Simulation summary

rev-vdW-DF2 run on YPtAs [P63/mmc], neutral As-on-Pt antisite, 36-atom cell finished: density of states within about 0.4 eV of the Fermi level = 0.338 states/eV per atom
HSE06 hybrid DFT run on orthorhombic Nb5Si3 [Fmmm, no. 69], iridium-for-silicon substitution (Ir_Si) (10-fold site), on 1 of 12 sublattice sites finished: density of states within about 0.4 eV of the Fermi level = 0.335 states/eV per atom
r2SCAN meta-GGA run on Cd4SeSTe2 [Pm] (remark: doubtful: it includes the strain energy of another functional's geometry) finished: energy of mixing from Cd2SeTe and Cd2STe in the R3m structure = 0.109 meV/atom
optPBE-vdW run on NbVO5 [P4/nmm] finished: hole mass (harmonic mean over directions) = 2.151 m_e